r²SCAN+rVV10 gives the reaction Ga(CH3)3(g) → Ga(CH3)2* + CH3* (dissociative adsorption; Ga(CH3)2 goes to the N atom and CH3 to the Al atom) at two bonded surface atoms (bare Al and bare N) on bare AlN(11-20) surface (1.07 nm² supercell) (remark: not checked against measurements) an adsorption energy before reaction (negative if bound) of -2.36 eV and a reaction energy (from the separated reactants to the product, at the best site found) of -1.95 eV.
r²SCAN on r²SCAN+rVV10 geometries predicts that a Mo atom (in ClMoO2; bonded to 2 O and Cl, and to O of the surface) of the adsorbed product of the step O-SiMe3* + MoO2Cl2 → O-MoO2Cl* + SiMe3Cl (earlier: SiMe3(NMe2) binds at O-H and loses NMe2 as HNMe2) on (101)-oriented α-cristobalite SiO2 with a single-silanol surface concentration of 4.9 × 10¹⁴ cm⁻² (θ = 0.61 nm⁻²) (remark: the product may have lower forms; less sure, as electrons probably drifted into a level that the hole pulls down) has a Bader charge of Mo (with the core hole, counting its charge) of 2.34 e and an adsorbate's gain of Bader electrons with the core hole (which overstates the charge transfer) of 0.38.
r²SCAN ΔSCF on r²SCAN+rVV10 geometries gives an S atom (in C2H5S; bonded to C, and to In of the surface; accepting 2 H bonds from O) of reacted EtSH (split into C2H5S (on In) and H (on O)) on hydroxylated (111) surface of bixbyite-type In2O3 with a bridging OH coverage of 3.4 nm⁻² (θ = 0.56 nm⁻²) (remark: its lab check passed, but had no case like this; other products may be lower) a core-level S 2p3/2 binding energy (from the vacuum level of the adsorbate-free surface, calibrated to one measured line) of 165.88 eV.
HSE06 ΔSCF on r²SCAN geometries gives a Ga atom (neighbours O at 1.79, 1.89 and 1.96 Å; H at 1.61 Å; nearest metal Zn at 2.68 Å; 1.61 Å from the defect) at interstitial H (charge -1; as H on metal; nearest metals Ga at 1.6 Å, Zn at 1.7 Å, In at 2.9 Å, Zn at 3.0 Å and Zn at 3.5 Å) in a-InGaZnO4 (remark: not checked against measurements; a learned potential made the glass; usually not the lowest form at this charge; includes a lasting rearrangement of the glass; without the cell's charged background, about 0.2 eV higher per unit of positive charge) a core-level Ga 2p binding-energy shift (relative to its element's mean in the defect-free film) of 0.50 eV.
r²SCAN+rVV10//rev-vdW-DF2 gives the reaction HCl* + O* → OH* + Cl* on Si-terminated NiSi2(111) (remark: the same calculation in rev-vdW-DF2 missed its lab check; the path may rise further; only an estimate, as no saddle converged) an activation barrier from the separately adsorbed reactants of 0.09 eV.
r²SCAN on r²SCAN+rVV10 geometries gives a C atom (in C3H9HfO3; bonded to 3 H and O; one of 3 alike) of the adsorbed product of the step Si-H* + Hf(OMe)4 → Si-Hf(OMe)3* + MeOH on Si(100)-(2×1):H with H–Si–Si–H dimers (θ = 0.85 nm⁻²) (remark: the product may have lower forms) a Bader charge of C (ground state) of 0.53 e, a Bader charge of C (with the core hole, counting its charge) of -0.52 e, an adsorbate's gain of Bader electrons with the core hole (which overstates the charge transfer) of 0.16 and a range of the initial-state C 1s shifts over the like atoms (highest less lowest) of 0.10 eV.
r²SCAN+rVV10 gives lutetium-doped HfO2, monoclinic P21/c polymorph, 6.25% cation-site substitution, 1.56% of O sites vacant as compensation (epitaxial constraint: polar phase (001), biaxial strain 0%, orientation of lowest energy for this phase, 1 SQS, Hf30Lu2O63) a monoclinic angle of 98.7 degrees, a volume per cation site of 34.25 Å³ and a mean in-plane stress (positive if tensile) of -0.9 GPa.
PBEsol on HSE06 geometries gives Mg incorporated on the Si sublattice in beta-Si3N4 (charge 0, spin 1, about Cs symmetry, nucleus: Mg with 4 N at 1.91 to 2.02 Å, part of the defect, 1.98 Å from the atom with the most spin) (remark: the isotropic part lacks core polarization) an isotropic ²⁵Mg hyperfine coupling a of 2.00 MHz and an axial ²⁵Mg hyperfine coupling b (A∥ = a + 2b) of -0.05 MHz.
optB88-vdW//rev-vdW-DF2 gives I atom transfer from adsorbed SiH3I to the Si-terminated C54-TiSi2(111) surface, leaving SiH3* (remark: the same calculation in rev-vdW-DF2 missed its lab check; a pose with a barely broken bond is lower; it probably has a faster way to split) an activation barrier from the adsorbed reactant of 0.33 eV.
optB88-vdW//rev-vdW-DF2 predicts that Al–F bond cleavage in Al(CH3CH(CH2)CH3)3F* to give Al(CH3CH(CH2)CH3)3* and F* on the Al-terminated (110) surface of Al3Ti (remark: this method puts whole depositions too far uphill) has a reaction energy (each species adsorbed separately) of 0.66 eV.
HSE06 (partly with r²SCAN force constants) + T-matrix and Boltzmann transport gives Ta incorporated on the In sublattice in zinc-blende InP in F-43m, cubic (neutral charge state, spin moment 2 μB, defect density 1×10²⁰ cm⁻³) (remark: the same calculation in r2SCAN missed its lab check; leaves out scattering by the defect's spin or reorientation; from a small supercell, whose images affect the defect strongly) a mean phonon-defect scattering rate from the mass change alone (0.5 THz) of 0.016 ns⁻¹, a mean phonon-defect scattering rate from the mass change alone (1 THz) of 0.45 ns⁻¹, a mean phonon-defect scattering rate from the mass change alone (1.5 THz) of 8.9 ns⁻¹, a mean phonon-defect scattering rate from the mass change alone (2 THz) of 24 ns⁻¹ and a mean phonon-defect scattering rate from the mass change alone (3 THz) of 12 ns⁻¹.
rev-vdW-DF2 gives the surface reaction Si(CH3)(OH)_ads → CH3_ads + SiOH_ads over Mo(110) a C-Si distance in the transition state (breaking bond) of 2.16 Å, a magnitude of the transition state's imaginary frequency (rigid slab) of 142 cm-1, a net Bader charge on the adsorbate in the transition state of -0.39 e and a zero-point correction to the forward barrier of -0.05 eV.
transition-state theory on HSE06-D3(BJ)//r²SCAN+rVV10 predicts that the reaction O-H* + Mo(MeCp)(CO)2(NO) → O-Mo(CO)2(NO)* + MeCpH (Mo(MeCp)(CO)2(NO) = dicarbonyl(methylcyclopentadienyl)(nitrosyl)molybdenum) on Cu2O(100) with a bridging OH density of 5.6 nm⁻², as a model of the native oxide on Cu (1.43 nm² slab cell, gas phase at 10 Pa) (remark: r2SCAN+rVV10 missed its lab check on sticking probabilities) has a Arrhenius activation energy of the reaction from the adsorbed state (250 °C) of 1.26 eV, a log10 of the rate constant of the reaction from the adsorbed state in s⁻¹ (250 °C) of 0.2, a log10 of the reverse rate constant in s⁻¹ (250 °C) of 10.1 and a log10 of the reaction probability per collision (250 °C) of -8.9.
optB88-vdW//rev-vdW-DF2 predicts that the elementary step RhH(PF3)2* + H* → Rh(PF3)2* + H2* on Rh(111) (remark: this method puts whole depositions too far uphill; a bond is so stretched that an adsorbate may be little more than its pieces; a ligand is bound by another atom than usual) has a reaction energy (each species adsorbed separately) of 0.59 eV.
r²SCAN+rVV10 predicts that a C atom (bonded to 3 H and Al; one of 4 alike) of gaseous trimethylaluminium dimer (Al2Me6) (molecule in vacuo) has a bond length C-H of 1.09 Å and a bond length C-Al of 1.96 Å.
PBE0-D3(BJ)//ωB97X-D3(BJ) gives the CF3CHOH + H⁺ + 2e⁻ channel in the electron ionization of gas-phase CF3CH2OH (parent molecule: 2,2,2-trifluoroethanol) a thermochemical threshold energy at 0 K of 17.52 eV.
optB88-vdW//PBE0-D3(BJ) gives the gas-phase reaction Si(CH3)3(OH) → Si(CH3)2(O) + CH4 (remark: not checked against measurements) a reaction enthalpy at 298 K of 139.0 kJ/mol.
LC-ωPBE-D3(BJ)/SMD//B3LYP-D4 predicts that F⁻-induced Si–O bond scission in Si(CH3)(OH)2–OSiH3 (low-k SiCOH cluster model) in aqueous solution (microsolvated by 3 extra waters, 1 mol/L etchant, associative route) (remark: this method missed its lab check) has a Gibbs energy of the reactant complex relative to the separated reactants (25 °C) of 23.8 kJ/mol, a Gibbs energy of the first transition state relative to the separated reactants (Si-F forms, 25 °C) of 68.0 kJ/mol, a Gibbs energy of the intermediate relative to the separated reactants (adduct, 25 °C) of 52.4 kJ/mol, a Gibbs energy of the second transition state relative to the separated reactants (Si-O breaks, 25 °C) of 74.8 kJ/mol and a Gibbs energy of the product complex relative to the separated reactants (25 °C) of 42.8 kJ/mol.
r²SCAN + SOC gives A15 Mo3Al (DFT-r2SCAN optimised crystal structure) a product ρλ of resistivity and mean free path (constant mean free path) of 14.5 ×10⁻¹⁶ Ω m².
optB86b-vdW gives an antiparallel bilayer of SnS2 in AbC CbA stacking (under a vertical pressure of 2 GPa, sites lettered from the bottom, anions in capitals) (remark: not checked against measurements; sensitive to the choice of valence shells) an energy (enthalpy) relative to AbC AcB stacking of 189.20 meV per unit cell and an interlayer spacing between the facing atomic planes of 3.404 Å.
LAK ΔSCF on r²SCAN geometries gives an N atom (bonded to 6 Ti at 1.97 to 2.46 Å; 2.1 Å from the defect's centre; 4.0 Å into the electrode from the electrode's outer plane) at interstitial O (3.2 Å into the electrode from the electrode's outer plane) in a stack of non-crystalline HfO2 confined between the (001) faces of two TiN electrodes (remark: atoms' shifts narrowly missed their lab check; one small model of the interface; the stack has a lower, rebuilt form) a core-level N 1s binding-energy shift (relative to the same atom without the defect) of -0.83 eV.
HSE06-D3(BJ)//r²SCAN+rVV10 gives the ligand transfer F* + AlCl(CH3)2 → Cl* + AlF(CH3)2, which hands Cl to a top Hf atom (originally bonded to 5 F and 3 O; already with 1 Cl in place of as many F) on F-terminated m-HfO2(-111) (18.3 F nm⁻²) (1.31 nm² supercell) (remark: not checked against measurements; the ligand ends on another atom; the starting surface has a lower form; the surface is metastable, as it has a lower form) a reaction energy (from the separated reactants to the separated products) of -0.01 eV and a desorption energy of the gaseous product of 0.90 eV.
r²SCAN+rVV10 gives a shorted capacitor of tetragonal (P4mm) PbZr0.5Ti0.5O3 (001) between Ag(001) electrodes (17 cation planes thick, ending in PbO, ordered alloy, fcc Ag strained to fit the film, single domain, planes counted from the interface that the polarization points away from) (remark: not checked against measurements; an interface reacted) a density of states at the Fermi level in cation plane 1 of 0.022 per eV per cation, a density of states at the Fermi level in cation plane 2 of 0.0048 per eV per cation, a density of states at the Fermi level in cation plane 3 of 0.00039 per eV per cation, a density of states at the Fermi level in cation plane 4 of 0.00018 per eV per cation, a density of states at the Fermi level in cation plane 5 of 1.8e-05 per eV per cation and a density of states at the Fermi level in cation plane 6 of 9e-06 per eV per cation.
transition-state theory on rev-vdW-DF2//r²SCAN+rVV10 gives diethyl sulfide adsorbed on bare Ru(0001) (1.01 nm² cell) (remark: this method missed its lab check on desorption) a Arrhenius activation energy of molecular desorption (250 °C) of 2.04 eV, a log10 of the rate constant of molecular desorption in s⁻¹ (150 °C) of -7.1, a log10 of the rate constant of molecular desorption in s⁻¹ (250 °C) of -2.4, a log10 of the rate constant of molecular desorption in s⁻¹ (350 °C) of 0.7 and a log10 of the rate constant of molecular desorption in s⁻¹ (450 °C) of 3.0.
r²SCAN-D4//ωB97X-D3(BJ) gives the loss of NH3 from BF(NH3) to give BF in the gas phase (remark: not checked against measurements) a bond dissociation energy at 0 K of 0.08 eV.
ωB97M-V/SMD//B3LYP-D4 predicts that Si–N bond cleavage in the silicon nitride cluster model Si(NH2)3-NH2 by two HF molecules in aqueous solution (with 3 extra water molecules treated explicitly, 1 mol L⁻¹ preassembled etchant, via an associative pathway) (remark: this method missed its lab check) has an electronic energy of the reactant complex relative to the separated reactants of -81.4 kJ/mol, an electronic energy of the first transition state relative to the separated reactants (Si-F forms) of -68.3 kJ/mol, an electronic energy of the first intermediate relative to the separated reactants (adduct) of -123.3 kJ/mol, an electronic energy of the second transition state relative to the separated reactants (2 H transfers) of -114.6 kJ/mol, an electronic energy of the second intermediate relative to the separated reactants (adduct) of -167.2 kJ/mol and an electronic energy of the third transition state relative to the separated reactants (Si-N breaks) of -109.4 kJ/mol.
r²SCAN predicts that an In atom (bonded to 6 O; 3.24 Å from the defect) at interstitial H (charge -1; as H on metal; nearest metals Zn at 1.6 Å, Zn at 1.8 Å, In at 2.6 Å, In at 2.8 Å and Zn at 3.2 Å) in a-In-Zn-O (cation ratio In:Zn = 1:1) (remark: not checked against measurements; a learned potential made the glass; usually not the lowest form at this charge; includes a lasting rearrangement of the glass; without the cell's charged background, about 0.2 eV higher per unit of positive charge; with the core hole its sign may differ) has an initial-state In 1s binding-energy shift (relative to its element's mean in the defect-free film) of 0.08 eV and an initial-state In 1s binding-energy shift (relative to the same atom without the defect) of 0.07 eV.
r²SCAN+rVV10 predicts that a Cu self-adatom on Cu(111) with 25 at.% Pt in the outermost layer (remark: the added element's arrangement is assumed) has a distance to the nearest Cu atom (at its lowest site) of 2.37 Å, a height above the clean surface's outermost atom (at its lowest site) of 1.87 Å, a Bader charge (at its lowest site) of 0.18 e and a magnitude of its Hirshfeld spin moment (at its lowest site) of 0.00 μB.
ωB97M-V//ωB97X-D3(BJ) gives the post-reactive complex for Si(OCH3)4 + Al(CH3)3 → Si(CH3)(OCH3)3 + Al(CH3O)(CH3)2 (ligand exchange, gas phase) (2S+1 = 1) (remark: not checked against measurements) an enthalpy at 298 K relative to the separated reactants of -122.7 kJ/mol.
HISS gives nitrogen vacancy near the Si2N2O/Si(001) interface (distance to interface 2 = 0.7 Å, in a-Si2N2O, Si coordination number 3) (remark: one site in one model; the defect moves or rebonds away from this site; the same calculation in HSE06 missed its lab check) an effective correlation energy U (charge 0) of -0.14 eV.
HSE06 ΔSCF on r²SCAN geometries predicts that Al on Zn's site next to Mg on Zn's site in wurtzite ZnO in P63mc (charge +1, atom: O with 1 Al at 1.79 Å, 1 Mg at 2.01 Å and 2 Zn at 2.05 Å, 1.8 Å from the defect) (remark: such values missed their lab check) has a core-level O 1s binding-energy shift (relative to the perfect crystal) of 1.10 eV.
harmonic transition-state theory on RPBE//rev-vdW-DF2 gives the surface reaction SiF3CH3_ads → CH3_ads + SiF3_ads on tetragonal WSi2(112), Si termination (remark: the reactant is unbound in this method, so this means little) a log10 of the forward rate constant in s⁻¹ (200 °C) of -6.4, a log10 of the forward rate constant in s⁻¹ (300 °C) of -3.2 and a log10 of the forward rate constant in s⁻¹ (400 °C) of -1.0.